## Pt₃Ag₂ in Cmcm
r²SCAN results
density: 16.64 g/cm³
energy above competing phases: 50 meV/atom
cohesive energy: 4.57 eV/atom
states at Fermi level: 0.57 per eV per atom

## CsSe₄S₅ in P1̄
r²SCAN+rVV10 results
density: 3.57 g/cm³
energy above competing phases: 48 meV/atom
cohesive energy: 2.92 eV/atom

## Ti6Sn2C in Fm-3m
r²SCAN results
density: 6.08 g/cm³
energy above competing phases: 28 meV/atom
cohesive energy: 5.21 eV/atom
states at Fermi level: 0.34 per eV per atom

## MgAl₂O₄ in P4₁22
r²SCAN+U results
density: 3.64 g/cm³
measured: MgAl2O4 (spinel, Fd-3m): density = 3.55 g/cm³ (specific gravity of mineral)

## Y₂NiRhAs₂ in Pmc2₁
r²SCAN results
density: 7.51 g/cm³
cohesive energy: 5.17 eV/atom
states at Fermi level: 0.392 per eV per atom

## SrHf₂N₃ in P3̄m1
GGA-PBEsol results
density: 10.35 g/cm³
energy above competing phases: -19 meV/atom
states at Fermi level: 0.20 per eV per atom

## CsKAgNbS₄ in C2/c
r²SCAN+rVV10 results
density: 3.56 g/cm³
energy above competing phases: -2 meV/atom
cohesive energy: 4.18 eV/atom

## CdGa₂SiAs₄ in I4̄2m
r²SCAN results
density: 5.15 g/cm³
energy above competing phases: 11 meV/atom
cohesive energy: 3.18 eV/atom

## In17PaMo2TcO36 in P1
r²SCAN results
density: 7.13 g/cm³
energy above competing phases: 54 meV/atom
cohesive energy: 4.88 eV/atom

## RhSn11Ge3SbO32 in C2/m
r²SCAN results
density: 6.83 g/cm³
energy above competing phases: 37 meV/atom
cohesive energy: 4.80 eV/atom

## BaMgI₄ in I4₁/a
r²SCAN+rVV10 results
density: 4.42 g/cm³
energy above competing phases: 47 meV/atom
cohesive energy: 3.25 eV/atom

## InTeI in Pmn21
r²SCAN+rVV10 results
density: 5.22 g/cm³
energy above competing phases: -19 meV/atom
cohesive energy: 2.73 eV/atom
measured: InTeI (monoclinic, P21/c): density = 5.07 g/cm³ (experimental density, not X-ray)

## Sc3GeSi4 in P-6
GGA-PBEsol results
density: 4.00 g/cm³
energy above competing phases: 22 meV/atom
states at Fermi level: 0.42 per eV per atom

## ThZrBe2Si2 in P-3m1
r²SCAN results
density: 6.57 g/cm³
energy above competing phases: 19 meV/atom
cohesive energy: 5.48 eV/atom
states at Fermi level: 0.18 per eV per atom

## Sb4Te in P-3m1
r²SCAN+D4 results
density: 6.52 g/cm³
states at Fermi level: 0.305 per eV per atom

## Mo₃Ir₃Ga in P6₃/m
r²SCAN+rVV10 results
density: 15.16 g/cm³
energy above competing phases: 152 meV/atom
cohesive energy: 6.47 eV/atom
states at Fermi level: 0.47 per eV per atom

## B₃ON₂F in P2₁
r²SCAN+rVV10 results
density: 2.22 g/cm³
energy above competing phases: 27 meV/atom
cohesive energy: 6.58 eV/atom

## BaB₄N₅H in P2₁/c
r²SCAN results
density: 3.02 g/cm³
energy above competing phases: 26 meV/atom
cohesive energy: 6.03 eV/atom

## Li₂AlF₅ in Cmcm
r²SCAN results
density: 2.63 g/cm³
energy above competing phases: 19 meV/atom
cohesive energy: 4.92 eV/atom

## Sr2LaTe3 in I4/mmm
r²SCAN results
density: 5.34 g/cm³
cohesive energy: 4.33 eV/atom
states at Fermi level: 0.337 per eV per atom

## Sc₃Ti₂Ge₃ in Pnma
r²SCAN results
density: 4.94 g/cm³
energy above competing phases: 108 meV/atom
cohesive energy: 4.88 eV/atom
states at Fermi level: 0.40 per eV per atom

## Pb₂ZrO₄ in P4₂/mbc
r²SCAN results
density: 7.39 g/cm³
energy above competing phases: 25 meV/atom
cohesive energy: 5.53 eV/atom

## tetragonal SrTiO₃ in I4/mcm
r²SCAN results
density: 5.11 g/cm³
energy above competing phases: -47 meV/atom
cohesive energy: 6.45 eV/atom
measured: SrTiO3 (isometric, Pm-3m): density = 5.13 g/cm³ (single crystal)

## Ni11Ru11Al20Te2 in P-4m2
r²SCAN results
density: 7.09 g/cm³
cohesive energy: 5.17 eV/atom
states at Fermi level: 0.242 per eV per atom